Computed values

formula & symmetry & case & functional & result \\
\hline
Mg2CdO3 & Immm & (010) surface, 6.7 Å film & DFT-PBEsol & electron affinity 3.20 eV \\
CoCuSi$_{4}$(11$\bar{2}$0) & R$\bar{3}$m & 7.8 Å film & DFT-PBE & surface energy 1.09 J/m² \\
α-LiH$_{2}$N & I$\bar{4}$ & H$_\text{i}^{0}$, 64-atom cell, from the pure elements & DFT-PBEsol & defect formation energy 1.79 eV \\
Nb$_{3}$V(100) & Pmma & 9.6 Å film & PET-OMat-S (machine-learned potential) & surface energy 2.17 J/m² \\
Ca$_{2}$PdCd(010) & Amm2 & 6.2 Å film & DFT-PBE & work function 3.10 eV \\
ScAlIn$_{2}$O$_{6}$ & Cm & - & DFT (r2SCAN) & volume 11.9 Å³ per atom \\
WPb$_{2}$(0001) & P6$_{2}$22 & 12.7 Å film & optB86b-vdW & density of states within about 0.2 eV of the Fermi level 0.864 states/eV per atom \\
AgCuAl(010) & Imm2 & 7.9 Å film & DFT-PBE & calculated band gap 0.00 eV \\